Computed values

Calculations on orthorhombic Ca2BiSbO7 (space group #74) with TPSSh (remark: doubtful: it includes the strain energy of another functional's geometry) yield a mixing enthalpy with respect to Imma Ca2Bi2O7 and Imma Ca2Sb2O7 of 21.29 meV atom⁻¹.